{"formula": "NH2/H-terminated AlN(10-10) (one NH2 on each surface Al, one H on each surface N)", "case": "band of the Mo-N stretch of NH bonded to Al and Mo (mixed with the Al-N stretch of NH bonded to Al and Mo; bend of NH bonded to Al and Mo; one mode per cell) at the reacting site after the step N-H* + MoO2Cl2 → N-MoO2Cl* + HCl, supercell cross-section 0.9 nm²", "xc": "PBEsol", "remark": "the product may have lower forms", "mean length of the stretching bonds [Å]": 1.933}
{"formula": "ZB GaN containing 12.5% calcium and 12.5% hafnium (cation basis)", "case": "zero stress, one Ga36Ca6Hf6N48 special quasirandom structure (SQS)", "xc": "r2SCAN+rVV10", "mean Bader charge of Ga [e]": 1.62, "mean Bader charge of Hf [e]": 2.29, "mean Bader charge of Ca [e]": 1.44, "mean Bader charge of N [e]": -1.68}
{"formula": "a 6-atom Al cluster on Si(111), with one CH3 on each top Si atom", "case": "lowest form found, unreacted with the surface", "xc": "r2SCAN+rVV10", "remark": "this method missed its lab check; may include a change of the surface itself", "energy to detach one atom as an isolated adatom [eV]": 2.98}
{"formula": "a-SiO2 (4.1 OH/nm²)", "case": "reaction PhPO3H2 → C6H6O3P* + H* (by O-H scission, opening one of the surface's Si-O bonds; PhPO3H2 = phenylphosphonic acid), cell footprint 1.45 nm², gas pressure set to 10 Pa", "xc": "transition-state theory on ωB97M-V//r2SCAN+rVV10", "remark": "r2SCAN+rVV10 missed its lab check on sticking probabilities; one patch of a glass that a learned potential made; the product can fall back, so it assumes a further step that takes 1 s; the slab has a lower form; with estimated vibrations", "log10 of the net rate per site in s⁻¹, ignoring competing reactions (150 °C)": -4.6, "log10 of the net rate per site in s⁻¹, ignoring competing reactions (250 °C)": -4.2, "log10 of the net rate per site in s⁻¹, ignoring competing reactions (350 °C)": -5.9, "log10 of the net rate per site in s⁻¹, ignoring competing reactions (450 °C)": -7.3}
{"formula": "bare Mo(110)", "case": "surface Mo atom (bonded to 10 Mo, and to Br of the adsorbate; level with the adsorbate-free surface's top heavy atom; one of 2 alike) beside intact adsorbed HBr, coverage 0.89 per nm²", "xc": "RPBE ΔSCF on r2SCAN+rVV10 geometries", "remark": "at best metastable, as a reacted form is lower", "core-level Mo 3d5/2 binding energy (from the Fermi level, calibrated to one measured line) [eV]": 227.71, "core-level Mo 3d5/2 binding-energy shift (relative to the substrate's own line) [eV]": -0.18}
{"formula": "Σ57 (227)[1-10] symmetric tilt grain boundary in CsCl-type IrAl", "xc": "LAK + Landauer transport", "remark": "the same calculation in r2SCAN missed its lab check on pure metals' clean boundaries; may not be converged", "specific resistance [fΩ m²]": 9.17, "mean electron reflection probability [%]": 72.2, "Landauer conductance per area [×10¹⁵ S/m²]": 0.07872}
{"formula": "O-deficient, Er-doped monoclinic ZrO2 (P21/c), 6.25% of cation sites holding Er and 1.56% of O sites empty for charge neutrality", "case": "zero stress, one Zr30Er2O63 special quasirandom structure (SQS)", "xc": "r2SCAN+rVV10", "remark": "not checked against measurements", "energy relative to the polar Pca21 phase [meV per formula unit]": -26.7}
{"formula": "interstitial H in a stack of amorphous HfO2 and amorphous SiO2 between TiN(001) electrodes with 1.7 more O per nm²", "case": "3.2 Å inside the electrode from interface 1 (with the amorphous HfO2), 8.6×10¹³ per cm²", "xc": "r2SCAN", "remark": "one site in one model; not checked against measurements", "formation energy at the electrode's Fermi level (against H2 molecules) [eV]": 2.33}
{"formula": "zinc-blende Ge0.5Si0.5", "sg": "F-43m", "case": "substitutional gallium on the silicon site, at the chemical-potential limit giving the lowest formation energy, Δμ(Ga) = 0 eV, Δμ(Si) = 0 eV (elemental references)", "xc": "r2SCAN with HSE06 band edges", "remark": "not checked against measurements", "formation energy with Fermi level at valence band top (charge -1) [eV]": 0.56, "formation energy with Fermi level in mid gap [eV]": 0.01}
{"formula": "amorphous In-Ga-Zn oxide (In:Ga:Zn = 3:1:2)", "case": "In atom (bonded to 6 O; 3.75 Å from the defect) at interstitial H (charge -1; as H on metal; nearest metals Zn at 1.8 Å, In at 1.8 Å, Ga at 2.3 Å, Zn at 2.6 Å and In at 3.5 Å)", "xc": "LAK on r2SCAN geometries", "remark": "such values missed their lab check, which had only other elements; a learned potential made the glass; usually not the lowest form at this charge", "quadrupole coupling C_Q of ¹¹⁵In [MHz]": -64}
{"formula": "polar orthorhombic (Pca21) HfO2 with Sc on 3.12% of the cation sites and F on 1.56% of the anion sites", "case": "stress-free, one quasi-random Hf31ScO63F cell", "xc": "r2SCAN+rVV10", "remark": "not checked against measurements", "mean optical permittivity": 4.70}
{"formula": "low-density amorphous structure of InGaZnO4 at 4.75 grams per cubic centimetre", "case": "In atom (neighbours O at 2.08, 2.08, 2.13, 2.15 and 2.52 Å; nearest metal Ga at 3.14 Å; 2.33 Å from the defect) at an O vacancy (charge +1; the missing O was bonded to 2 In and 1 Ga; nearest metals Ga at 1.7 Å, In at 2.3 Å, In at 2.3 Å, Ga at 3.3 Å and Zn at 3.3 Å)", "xc": "LAK on r2SCAN geometries", "remark": "a learned potential made the glass; this form is never the stable one in HSE06", "net s spin on the atom (in its PAW sphere) [electrons]": 0.010, "net p spin on the atom (in its PAW sphere) [electrons]": 0.002, "net d spin on the atom (in its PAW sphere) [electrons]": 0.001}
{"formula": "regular Al-O bonding site near the all-amorphous interface of Al2O3 on InGaZnO4", "case": "0.3 Å into the amorphous InGaZnO4 from interface 1, total charge 0, reaction: among the atoms of Al-O + H2, a step that breaks In-O, Zn-O, Zn-O and H-H and forms Zn-O, Zn-H, Zn-O and O-H", "xc": "RPBE", "remark": "one path at one site in one model; a more direct path may be much lower; not checked against measurements", "energy of the transition state relative to the neutral site alone and H2 in the gas [eV]": 2.51}
{"formula": "amorphous multicomponent oxide with In, Ga and Zn cations in a mole ratio of 1:3:6", "case": "O atom (bonded to 1 Ga and 3 Zn; 3.61 Å from the defect) at an O vacancy (charge 0; the missing O was bonded to 1 Ga and 3 Zn; nearest metals Zn at 2.1 Å, Zn at 2.1 Å, Zn at 2.5 Å, Ga at 2.6 Å and Ga at 3.1 Å)", "xc": "HSE06 on r2SCAN geometries", "remark": "such values missed their lab check; a learned potential made the glass", "quadrupole coupling C_Q of ¹⁷O [MHz]": 2.93}
{"formula": "O-deficient, Al-doped monoclinic Hf0.5Zr0.5O2 (P21/c), 12.5% of cation sites holding Al and 3.12% of O sites empty for charge neutrality", "case": "in-plane lattice fixed to the polar phase's (001) plane at 0% biaxial strain, most stable orientation of this phase, one Hf14Zr14Al4O62 special quasirandom structure", "xc": "r2SCAN+rVV10", "mean Born effective charge of Al [e]": 3.40, "mean Born effective charge of Hf [e]": 5.07, "mean Born effective charge of Zr [e]": 5.12, "mean Born effective charge of O [e]": -2.52}
{"formula": "wurtzite GaN", "sg": "P63mc", "case": "complex of substitutional arsenic on the nitrogen site and substitutional fluorine on the nitrogen site, q = 0", "xc": "r2SCAN", "Bader charge of Ga (one atom 3.3 Å from the defect's centre) [e]": 1.23, "Bader charge of N (one atom 3.5 Å from the defect's centre) [e]": -1.60, "Bader charge of Ga (one atom 3.9 Å from the defect's centre) [e]": 1.41, "Bader charge of N (one atom 3.9 Å from the defect's centre) [e]": -1.60, "Bader charge of N (one atom 4.0 Å from the defect's centre) [e]": -1.61, "Bader charge of Ga (one atom 4.2 Å from the defect's centre) [e]": 1.62}
{"formula": "bare W(110)", "case": "tetrakis(dimethylamido)hafnium adsorbed on a full inhibitor layer of acetic acid (bound by AcOH → C2H3O2* + ½ H2; 7.4 per nm²), 1.48 nm² cell", "xc": "r2SCAN+rVV10", "remark": "not checked against measurements", "molecular adsorption energy (negative if bound) [eV]": -0.60}
{"formula": "beta-Ga2O3", "sg": "C2/m", "case": "C on O's site next to N on O's site, charge +1, on the O site with 3 Ga at 1.84 to 1.94 Å", "xc": "r2SCAN", "remark": "such values missed their lab check", "initial-state O 1s binding-energy shift from the perfect crystal (one atom 2.8 Å from the defect's centre, the lower in value of 2 sorts there) [eV]": 0.06, "initial-state O 1s binding-energy shift from the perfect crystal (mean over 3 atoms 2.8 Å from the defect's centre, the higher in value of 2 sorts there) [eV]": 0.15, "initial-state O 1s binding-energy shift from the perfect crystal (one atom 3.2 Å from the defect's centre, the lower in value of 2 sorts there) [eV]": 0.22, "initial-state O 1s binding-energy shift from the perfect crystal (one atom 3.2 Å from the defect's centre, the higher in value of 2 sorts there) [eV]": 0.29, "initial-state O 1s binding-energy shift from the perfect crystal (one atom 3.6 Å from the defect's centre) [eV]": 0.63, "initial-state O 1s binding-energy shift from the perfect crystal (one atom 3.7 Å from the defect's centre) [eV]": 0.55}
{"formula": "dissociative electron attachment to gas-phase ZnClI yielding ZnI⁻ + Cl", "xc": "r2SCAN-D4//ωB97X-D3(BJ)", "remark": "not checked against measurements", "thermochemical threshold energy at 0 K [eV]": 2.08}
{"formula": "CF3COOH on the hydroxylated (-111) facet of monoclinic-phase ZrO2 bearing 4.5 bridging OH nm⁻²", "case": "coverage 0.75 per nm², reacted: split into C2O2F3 (on Zr) and H (on O), 1 O-H bond opened", "xc": "ωB97M-V//r2SCAN+rVV10", "remark": "not checked against measurements; other products may be lower", "reactive adsorption energy from the gas (negative if exothermic) [eV]": -2.16}
{"formula": "Cl at the Σ3 (111)[1-10] symmetric tilt grain boundary (coherent twin) in fcc Ir", "case": "substituting for Ir, 3.12 solute atoms per nm²", "xc": "LAK + Landauer transport", "remark": "the same calculation in r2SCAN missed its lab check on pure metals' clean boundaries; may not be converged", "specific resistance added to the clean boundary's [fΩ m²]": 0.263, "specific resistance [fΩ m²]": 0.363, "mean electron reflection probability [%]": 40.2, "Landauer conductance per area [×10¹⁵ S/m²]": 1.108}
{"formula": "gas-phase dissociation InCpMe⁺ → InCp⁺ + CH3", "xc": "ωB97M-V//ωB97X-D3(BJ)", "remark": "not checked against measurements", "dissociation energy at 0 K [eV]": 2.24}
{"formula": "amorphous Al2O3 with F (rearranged, 5.4 O replaced per nm², 2 F added per O removed)", "case": "reaction O(surface) + 2 HF(g) → 2 F(surface) + H2O(g), 1.11 nm^2 surface supercell", "xc": "rev-vdW-DF2//r2SCAN+rVV10", "remark": "not checked against measurements; a rebuilt layer, which a real surface needn't reach; one patch of a glass that a learned potential made", "mean reaction energy (from zero up to this coverage) [eV]": -1.30, "mean reaction energy (from 3.6 per nm² up to this coverage) [eV]": -1.10}
{"formula": "gas-phase dissociation TaF5(NCMe)⁺ (rearranged) → TaF5⁺ + MeCN", "case": "NCMe: acetonitrile", "xc": "ωB97M-V//ωB97X-D3(BJ)", "remark": "not checked against measurements", "dissociation energy at 0 K [eV]": 2.48}
{"formula": "structurally rearranged, initially clean (001) face of monoclinic HfO2 with 2.8 oxygen atoms per square nanometer each replaced by 2 Cl", "case": "1.05 nm^2 surface supercell", "xc": "HSE06//r2SCAN+rVV10", "remark": "a rebuilt layer, which a real surface needn't reach", "shift of the vacuum level from the unmodified surface (against the potential deep in the slab) [eV]": 0.07}
{"formula": "amorphous multicomponent oxide with In, Ga and Zn cations in a mole ratio of 5:1:3", "case": "O atom (bonded to 3 In and 1 Zn; 3.64 Å from the defect) at interstitial H (charge -1; as a hydroxyl; nearest metals Zn at 2.4 Å, In at 2.5 Å, In at 2.6 Å, In at 2.9 Å and In at 3.1 Å)", "xc": "r2SCAN", "remark": "not checked against measurements; a learned potential made the glass; it may ionize in a larger cell; metals trap two of the electrons, and in HSE06 such forms are almost never as stable as charge +1; includes a lasting rearrangement of the glass; without the cell's charged background, about 0.2 eV higher per unit of positive charge; with the core hole its sign may differ", "initial-state O 1s binding-energy shift (relative to its element's mean in the defect-free film) [eV]": 0.45, "initial-state O 1s binding-energy shift (relative to the same atom without the defect) [eV]": -0.60}
{"formula": "Si-substituted Pca2₁ Hf0.5Zr0.5O2, 6.25% of cation sites", "case": "σ = 0, Hf15Zr15Si2O64 SQS (one configuration), homogeneous P reversal through P4_2/nmc", "xc": "r2SCAN", "remark": "not checked against measurements; the tetragonal structure is distorted", "switching barrier [meV per formula unit]": 16.2, "energy of the reversed state relative to the start, with the dopants left in place [meV per formula unit]": 2.1, "spontaneous polarization (half the charge switched along c) [μC/cm²]": 39.0}
{"formula": "the gas-phase reaction Cu(allyl) → Cu + allyl", "xc": "r2SCAN-D4//PBE0-D3(BJ)", "remark": "not checked against measurements", "bond dissociation enthalpy at 298 K [kJ/mol]": 178.1}
{"formula": "hydrogenated amorphous silicon carbide (SiC:H) with 42% H (modelled as Si40C44H60)", "case": "reaction Si-CH3 + H2 → Si-H + CH4 of one molecule with one Si-CH3 bond, at one 1.88 Å bond picked as typical, with the attacked Si bonded to 4 C, and the leaving C to 3 H and 1 Si at angles of 109°, 112° and 113° to the bond", "xc": "r2SCAN+rVV10", "remark": "the glass is a bond-switching model", "zero-point correction to the energy of the molecule beside the bond before it reacts (relative to the free gas and the empty glass) [eV]": 0.10, "zero-point correction to the reaction energy (from the free gas and the empty glass, with the by-product removed to the gas) [eV]": 0.17}
{"formula": "Al0.67Sc0.33N, layered hexagonal, buckling suppressed by constraint, cation-site dopants Ca (4.17%) and Si (4.17%)", "case": "zero stress, one Al28Sc16Si2Ca2N48 special quasirandom structure (SQS)", "xc": "r2SCAN", "remark": "not checked against measurements", "energy relative to the wurtzite phase [meV per formula unit]": 95.8}
{"formula": "isolated system of one neutral magnesium atom and one neutral lanthanum atom", "case": "most stable electronic state found", "xc": "scalar-relativistic r2SCAN", "highest occupied orbital energy (0.25 Å apart) [eV]": -2.87, "highest occupied orbital energy (0.3 Å apart) [eV]": -3.13, "highest occupied orbital energy (0.35 Å apart) [eV]": -2.98, "highest occupied orbital energy (0.4 Å apart) [eV]": -3.35, "highest occupied orbital energy (0.45 Å apart) [eV]": -2.67, "highest occupied orbital energy (0.5 Å apart) [eV]": -2.52}
{"formula": "gas-phase dissociation Ru(dmbd)(CO)3 → Ru(CO)3 + dmbd", "case": "dmbd: 2,3-dimethylbutadiene", "xc": "ωB97M-V//ωB97X-D3(BJ)", "remark": "not checked against measurements", "bond dissociation energy at 0 K [eV]": 2.87}